| formula | system | functional | remark | Zn 1s binding energy shift without final-state effects, relative to the Zn average in the defect-free film [eV] | Zn 1s BE shift (initial state only, same atom, defective minus pristine) [eV] |
|---|---|---|---|---|---|
| amorphous In-Ga-Zn oxide (In:Ga:Zn = 3:1:1) | Zn atom (bonded to 4 O; 3.91 Å from the defect) at an O vacancy (charge 0; the missing O was bonded to 3 In and 1 Zn; nearest metals In at 2.0 Å, In at 2.1 Å, Zn at 2.5 Å, In at 2.7 Å and Zn at 2.9 Å) | r2SCAN | not checked against measurements; a learned potential made the glass; it may ionize in a larger cell; with the core hole its sign may differ | -0.13 | -0.14 |
| amorphous InGaZnO4 of low density (4.75 g/cm³) | Zn atom (bonded to 4 O; 2.56 Å from the defect) at an O vacancy with one H 4.1 Å away (charge +1; as H on metal; the missing O was bonded to 2 Ga and 1 Zn; the metals nearest to the vacant site are Zn at 2.0 Å, Ga at 2.5 Å, Ga at 3.3 Å, In at 3.6 Å and In at 3.7 Å) | r2SCAN | not checked against measurements; a learned potential made the glass; includes a lasting rearrangement of the glass; without the cell's charged background, about 0.2 eV higher per unit of positive charge; with the core hole its sign may differ | 0.17 | -0.25 |
| amorphous In-Zn oxide (In:Zn = 1:5) | Zn atom (neighbours O at 1.94, 1.95, 1.99 and 2.04 Å; nearest metal Zn at 2.76 Å; 2.49 Å from the defect) at interstitial H (charge +1; as a hydroxyl; nearest metals Zn at 2.2 Å, Zn at 2.4 Å, Zn at 2.5 Å, Zn at 2.6 Å and Zn at 3.0 Å) | r2SCAN | not checked against measurements; a learned potential made the glass; includes a lasting rearrangement of the glass; without the cell's charged background, about 0.2 eV higher per unit of positive charge; with the core hole its sign may differ | 0.29 | 0.46 |
| a-InGaZnO (In:Ga:Zn = 1:3:6) | Zn atom (bonded to 5 O; 2.51 Å from the defect) at two interstitial H from a split H2 (charge 0; as one H on metal and a hydroxyl; the metals nearest to either H are Zn at 1.7 Å, Zn at 1.8 Å, Ga at 2.3 Å, Zn at 2.5 Å and In at 2.7 Å) | r2SCAN | not checked against measurements; a learned potential made the glass; with the core hole its sign may differ | -0.09 | 0.40 |
| a-InGaZnO (In:Ga:Zn = 2:1:3) | Zn atom (bonded to 4 O; 2.70 Å from the defect) at an O vacancy holding two H (charge +2; as one H on metal and a hydroxyl; the missing O was bonded to 1 Ga and 3 Zn; nearest metals Zn at 1.9 Å, Zn at 2.0 Å, Zn at 2.3 Å, Ga at 3.1 Å and Zn at 3.4 Å) | r2SCAN | not checked against measurements; a learned potential made the glass; without the cell's charged background, about 0.2 eV higher per unit of positive charge; with the core hole its sign may differ | 0.15 | 0.23 |
| amorphous ternary oxide containing indium and zinc in a mole ratio of 1 to 1 | Zn atom (bonded to 4 O; 3.28 Å from the defect) at an O vacancy with one H 4.1 Å away (charge -1; as H on metal; the missing O was bonded to 2 In and 2 Zn; the metals nearest to the vacant site are Zn at 1.6 Å, In at 1.8 Å, In at 2.5 Å, In at 3.1 Å and Zn at 3.3 Å) | r2SCAN | not checked against measurements; a learned potential made the glass; metals trap two of the electrons, and in HSE06 such forms are almost never as stable as charge +1; without the cell's charged background, about 0.2 eV higher per unit of positive charge; with the core hole its sign may differ | 0.19 | -0.05 |
| a-InGaZnO (In:Ga:Zn = 5:1:6) | Zn atom (bonded to 4 O; 3.26 Å from the defect) at interstitial H (charge +1; as a hydroxyl; nearest metals Ga at 2.6 Å, In at 2.7 Å, In at 2.8 Å, In at 2.9 Å and Zn at 3.3 Å) | r2SCAN | not checked against measurements; a learned potential made the glass; without the cell's charged background, about 0.2 eV higher per unit of positive charge; with the core hole its sign may differ | -0.40 | 0.09 |
| amorphous ternary oxide containing gallium and zinc in a mole ratio of 2 to 1 | Zn atom (bonded to 4 O; 3.50 Å from the defect) at an O vacancy holding one H (charge -1; as H on metal; the missing O was bonded to 2 Ga and 2 Zn; nearest metals Ga at 1.6 Å, Ga at 2.1 Å, Zn at 2.4 Å, Zn at 3.3 Å and Zn at 3.4 Å) | r2SCAN | not checked against measurements; a learned potential made the glass; metals trap two of the electrons; includes a lasting rearrangement of the glass; without the cell's charged background, about 0.2 eV higher per unit of positive charge; with the core hole its sign may differ | 0.06 | -0.34 |
| a-InGaZnO (In:Ga:Zn = 1:1:4) | Zn atom (bonded to 4 O; to 5 O without the defect; 2.37 Å from the defect) at an O vacancy with one H 3.8 Å away (charge -1; as H on metal; the missing O was bonded to 1 In, 1 Ga and 2 Zn; the metals nearest to the vacant site are Zn at 1.6 Å, In at 1.6 Å, Zn at 2.1 Å, Zn at 2.4 Å and Ga at 2.9 Å) | r2SCAN | not checked against measurements; a learned potential made the glass; it may ionize in a larger cell; metals trap two of the electrons, and in HSE06 such forms are almost never as stable as charge +1; without the cell's charged background, about 0.2 eV higher per unit of positive charge; with the core hole its sign may differ | 0.06 | 0.20 |
| a-InGaZnO (In:Ga:Zn = 10:1:1) | Zn atom (bonded to 4 O and 1 H; to 4 O without the defect; 2.19 Å from the defect) at interstitial H (charge -1; as H on metal; nearest metals In at 1.7 Å, Zn at 2.2 Å, Ga at 3.0 Å, In at 3.1 Å and In at 3.5 Å) | r2SCAN | not checked against measurements; a learned potential made the glass; usually not the lowest form at this charge; includes a lasting rearrangement of the glass; without the cell's charged background, about 0.2 eV higher per unit of positive charge; with the core hole its sign may differ | -0.25 | 0.18 |
| amorphous Ga-Zn oxide (Ga:Zn = 1:2) | Zn atom (with a share of the trapped electrons; neighbours O at 2.00, 2.13 and 2.19 Å; nearest metal Ga at 2.70 Å; 1.56 Å from the defect) at an O vacancy (charge 0; the missing O was bonded to 1 Ga and 2 Zn; nearest metals Zn at 1.6 Å, Zn at 1.6 Å, Ga at 1.6 Å, Zn at 3.3 Å and Zn at 3.4 Å) | r2SCAN | not checked against measurements; a learned potential made the glass; with the core hole its sign may differ | 1.16 | 1.26 |
| amorphous ternary oxide containing indium and zinc in a mole ratio of 1 to 3 | Zn atom (bonded to 4 O; 3.73 Å from the defect) at an O vacancy holding one H (charge -1; as H on metal; the missing O was bonded to 1 In and 3 Zn; nearest metals Zn at 1.9 Å, Zn at 2.1 Å, Zn at 2.1 Å, In at 2.2 Å and Zn at 3.1 Å) | r2SCAN | not checked against measurements; a learned potential made the glass; it may ionize in a larger cell; metals trap two of the electrons, and in HSE06 such forms are almost never as stable as charge +1; without the cell's charged background, about 0.2 eV higher per unit of positive charge; with the core hole its sign may differ | 0.27 | 0.41 |
| a-InGaZnO (In:Ga:Zn = 5:1:3) | Zn atom (bonded to 4 O; 3.04 Å from the defect) at interstitial H (charge -1; as H on metal; nearest metals In at 2.0 Å, In at 2.0 Å, Zn at 2.6 Å, Zn at 3.0 Å and Ga at 3.2 Å) | r2SCAN | not checked against measurements; a learned potential made the glass; usually not the lowest form at this charge; without the cell's charged background, about 0.2 eV higher per unit of positive charge; with the core hole its sign may differ | 0.22 | 0.07 |
| amorphous ternary oxide containing indium and zinc in a mole ratio of 1 to 2 | Zn atom (bonded to 4 O; 2.95 Å from the defect) at an O vacancy with one H 2.9 Å away (charge -1; as H on metal; the missing O was bonded to 4 Zn; the metals nearest to the vacant site are Zn at 1.5 Å, Zn at 1.6 Å, Zn at 1.8 Å, Zn at 2.3 Å and Zn at 3.2 Å) | r2SCAN | not checked against measurements; a learned potential made the glass; it may ionize in a larger cell; metals trap two of the electrons, and in HSE06 such forms are almost never as stable as charge +1; without the cell's charged background, about 0.2 eV higher per unit of positive charge; with the core hole its sign may differ | -0.38 | -0.12 |
| amorphous ternary oxide containing indium and zinc in a mole ratio of 2 to 1 | Zn atom (bonded to 4 O; 3.93 Å from the defect) at an O vacancy with one H 2.5 Å away (charge -1; as H on metal; the missing O was bonded to 4 In; the metals nearest to the vacant site are In at 1.6 Å, In at 1.9 Å, In at 2.4 Å, In at 2.6 Å and Zn at 3.6 Å) | r2SCAN | not checked against measurements; a learned potential made the glass; it may ionize in a larger cell; metals trap two of the electrons, and in HSE06 such forms are almost never as stable as charge +1; without the cell's charged background, about 0.2 eV higher per unit of positive charge; with the core hole its sign may differ | -0.41 | 0.06 |
| a-InGaZnO (In:Ga:Zn = 1:3:2) | Zn atom (bonded to 4 O; 2.52 Å from the defect) at an O vacancy holding two H (charge +2; as one H on metal and a hydroxyl; the missing O was bonded to 2 Ga and 2 Zn; nearest metals Zn at 1.5 Å, Ga at 1.9 Å, Zn at 2.2 Å, Ga at 2.3 Å and Ga at 3.3 Å) | r2SCAN | not checked against measurements; a learned potential made the glass; without the cell's charged background, about 0.2 eV higher per unit of positive charge; with the core hole its sign may differ | 0.41 | 0.23 |